1. gas-phase dissociative ionization e⁻ + IrMe(CO)2 → Ir(CO)2⁺ + CH3 + 2 e⁻: r²SCAN-D4//ωB97X-D3(BJ) (remark: not checked against measurements; a ground state's spin is unsure) thermochemical threshold Eth(0 K) 10.88 eV
2. the gas-phase dissociative ionization e⁻ + GaFCl → GaCl⁺ + F + 2 e⁻: r²SCAN-D4//ωB97X-D3(BJ) (remark: not checked against measurements) thermochemical threshold Eth(0 K) 13.10 eV